## Mg2Cd4S2TeSe3 [C2]
r²SCAN results
energy of mixing from MgCd2SSe2 and MgCd2STe2 in the Immm structure: 7.135 meV/atom